Computed values

## monoclinic HfO2 [P21/c], Cu on Hf's site, net spin 2 μB at charge -1 and 1 μB at charge -2, in a metastable form at charge -1
HSE06 results
remark: such values missed their lab check
effective phonon energy (charge -1, along the -1/-2 configuration coordinate): 27 meV
relaxation energy (charge -2, from the geometry of charge -1): 1.45 eV
Huang Rhys factor (charge -2, from the geometry of charge -1): 43
effective phonon energy (charge -2, along the -1/-2 configuration coordinate): 29 meV
emission width at 0 K (electron capture at charge -1): 0.57 eV